Hg4ZnSe2Te3 in Imm2
functional: Stillinger-Weber (force field)
frequency of the lowest Γ-point optical mode (negative values denote imaginary frequencies): 32.80 1/cm

barium selenite (BaSeO3) in No. 11
functional: PBEsol
frequency of the lowest Γ-point optical mode (negative values denote imaginary frequencies): 67.59 1/cm

LiZrPtGa in No. 216
functional: PBEsol
frequency of the lowest Γ-point optical mode (negative values denote imaginary frequencies): 157.1 1/cm
one-third of the trace of the high-frequency dielectric tensor: 17.64
n∞ (orientational average): 4.199
optical anisotropy Δn (ne − no): 0.000

Pd4GeSi in P4/mmm
functional: r2SCAN
frequency of the lowest Γ-point optical mode (negative values denote imaginary frequencies): 97.68 1/cm

Y2PdTe in No. 166
functional: HSE06
frequency of the lowest Γ-point optical mode (negative values denote imaginary frequencies): 95.49 1/cm

VWSe2Te2 in No. 156, using the TaWSe2Te2 cell parameters
functional: rVV10
frequency of the lowest Γ-point optical mode (negative values denote imaginary frequencies): 17.73 1/cm

HfTaSe2Te2 in No. 164
functional: rVV10
frequency of the lowest Γ-point optical mode (negative values denote imaginary frequencies): 21.72 1/cm

Sr2FeAuO6 in R-3
functional: PBEsol
remark: not the ground state
frequency of the lowest Γ-point optical mode (negative values denote imaginary frequencies): 30.76 1/cm

MgZn2S2Se in I-4m2, +1.5% shear strain between [110] and [001]
functional: PBEsol
frequency of the lowest Γ-point optical mode (negative values denote imaginary frequencies): 70.91 1/cm
average lattice thermal conductivity at room temperature: 12.03 W m-1 K-1
κph(300 K) perpendicular to the c axis: 13.38 W m-1 K-1
isotopically pure lattice thermal conductivity κ_pure at room temperature, averaged over x, y and z: 12.41 W m-1 K-1

LiScTe2 in No. 166
functional: PBEsol
frequency of the lowest Γ-point optical mode (negative values denote imaginary frequencies): 93.26 1/cm

ScAgS2 in No. 156
functional: HSE06
frequency of the lowest Γ-point optical mode (negative values denote imaginary frequencies): 44.12 1/cm

Mg2NbPd3 in No. 123
functional: r2SCAN
frequency of the lowest Γ-point optical mode (negative values denote imaginary frequencies): 83.93 1/cm